Calculated properties

| Compound | Space group | Method | Volume [Å3/atom] |
|---|---|---|---|
| MnSTe | F-43m | PBEsol | 18 |